{"compound": "ordered Mg₀.₂₅Zn₀.₇₅Te", "space_group": "I-42m, #121", "system": "gap: own, wavelength: 589, thickness: 500", "method": "r2SCAN with independent particles and r2SCANh's gap, at long wavelengths", "long-wave refractive index by independent particles": 2.57, "long-wave birefringence by independent particles": 0.001}